DFT results

Crystal; Space group; Case; Method; Remark; Result
Ga₂SnTe; I-42d; (110) surface plane, d_slab = 8.7 Å; DFT (PBEsol); -; surface energy 0.49 J/m²
AgScSn; P6₃mc; indium substituting for tin (In_{Sn}), 1 of 12 replaced; DFT (PBEsol); -; density of states within about 0.4 eV of the Fermi level 0.308 states/eV per atom
CdSn4Se5; I4/mmm; (001) surface, 14.7 Å film; r2SCAN meta-GGA; -; work function 4.25 eV
Rh3Ni5; I-4m2; neutral Rh vacancy (next to 10 Ni and 2 Rh), 32-atom cell; r2SCAN meta-GGA; -; "mean outward shift of the defect site's first shell of neighbours -0.041 Å; largest shift of a host atom 0.111 Å"
Mg2Al3B10; P6/mmm; Ga substituting for Al (site 1 of 2), 16.7% Ga; HSE06 hybrid DFT; -; density of states within about 0.4 eV of the Fermi level 0.086 states/eV per atom
CsCl-type ScZn; -; (110) surface plane, d_slab = 9.3 Å; r2SCAN meta-GGA; -; calculated band gap 0.00 eV
Ga6AlP3As4; Imm2; neutral As-on-P antisite (site 3 of 3), 28-atom cell; DFT (PBEsol); -; "mean outward shift of the defect site's first shell of neighbours 0.060 Å; largest shift of a host atom 0.061 Å"
MgCd2O3; Cc; (010) surface, 15.6 Å film; DFT-LDA; doubtful: it includes the strain energy of another functional's geometry; surface energy 1.18 J/m²
B₂Ba₂CdO₆; -; (100)-oriented film, roughly 8 angstroms thick; PBEsol+SOC; -; calculated smallest direct gap 2.673 eV
La8Si5As; I-4; neutral B interstitial, 28-atom cell; r2SCAN meta-GGA; -; largest shift of a host atom 0.389 Å
cation-ordered rocksalt Li₃NbO₄; -; hafnium substituting for niobium (Hf_{Nb}), 1 of 4 replaced; DFT (PBEsol); -; "net spin moment of the cell 1 μB; largest spin moment on one atom 0.151 μB"
Rh₃Sn₄; P-1; -; r2SCAN meta-GGA; -; volume 20.0 Å³ per atom
ZrTeSe4; C2/m; -; r2SCAN+D3(BJ); -; electron effective mass 0.16 electron masses
Cu₂NiSr; R-3m; (10-10) surface plane, d_slab = 3.6 Å; r2SCAN+rVV10; -; calculated band gap 0.00 eV
MnS₄Sc₂; Fd-3m; neutral sulfur monovacancy (V_{S}), 28-atom supercell; r2SCAN meta-GGA; not the ground state; "mean outward shift of the defect site's first shell of neighbours 0.687 Å; largest shift of a host atom 1.784 Å"
Re₄Si₂Y; P4₂/mnm; (001) surface plane, d_slab = 8.2 Å; HSE06 hybrid DFT; doubtful: it includes the strain energy of another functional's geometry; surface energy 3.10 J/m²